Calculated properties

Co₂Ga₂Mn₂NiRh in #115 by DFT-r2SCAN → EFG tensor eigenvalue V_zz for Mn 1.22 ×10²¹ V/m², EFG asymmetry parameter η at the Mn site 0.97, magnitude of e²qQ/h at the Mn site 9.72 MHz, highest zero-field quadrupole resonance frequency of the Mn nuclei 2.58 MHz, EFG tensor eigenvalue V_zz for Ni 0.12 ×10²¹ V/m², EFG asymmetry parameter η at the Ni site 0.00
CrFeO₅Y in #14 by r2SCAN+U → total magnetic moment per atom 0.4 μ_B/atom
C₈H₅ClN₄ in #2 by r2SCAN+rVV10 → n(C 2p) per atom summed over filled states 2.6, VBM-referenced center of mass of the occupied C 2p partial DOS -5.45 eV, n(H 1s) per atom summed over filled states 0.7, VBM-referenced center of mass of the occupied H 1s partial DOS -6.13 eV, n(N 2p) per atom summed over filled states 3.7, VBM-referenced center of mass of the occupied N 2p partial DOS -3.86 eV
Ag₃Ba₂Bi₄Sc in #115 by r2SCAN+rVV10 → rigidity modulus 18.8 GPa, elastic modulus 50.1 GPa, Poisson's ratio 0.33, theoretical density 8.29 g/cm3, B 48.6 GPa, universal anisotropy index (5G_V/G_R + K_V/K_R − 6) 0.22